DFT results

Crystal  Space group  System  Theory  Remark  Result  lab value
La2Pt4AlGe3  P-4m2  neutral Pt-on-Ge antisite (4-fold site), 30-atom cell, from the pure elements  DFT-PBEsol  -  E_f 1.02 eV  -
CrSi2  Fddd  neutral Si-on-Cr antisite, 36-atom cell, Si-rich  DFT-HSE06  doubtful: it includes the strain energy of another functional's geometry  E_f 4.42 eV  -
HfSn2Se6  P-31m  two-dimensional (2D) nanosheet, 3 layers  HSE12s  -  calculated direct band gap 1.221 eV  -
chalcopyrite CuAlS2  I-42d  -  TM  -  calculated largest eigenvalue gap in the neighborhood of the Fermi level 1.942 eV; calculated energy separation between the highest filled and lowest empty states 1.942 eV  band gap 3.35 eV (chalcopyrite)
hexagonal diamond Si  P63/mmc  -  DFT-r2SCAN  -  lattice constant a 3.832 Å; lattice parameter c 6.331 Å  a = 3.8, c = 6.28 Å (Si(IV), hexagonal hP4, 293 K, metastable phase)
LiSnAs  R-3m  (10-11) surface, 14.4 Å film  DFT (LDA)  -  CBM depth below vacuum 3.41 eV  -
BeCd4SSe4  R3m  -  PET-OMAD-S+D3(BJ) (machine-learned potential)  -  V/N 24.3 Å³/atom  -
Fr2Se  -  slab model of the (110) surface, about 15 Å thick, with Cs for the outermost Fr  DFT-HSE06  -  calculated direct band gap 2.173 eV  -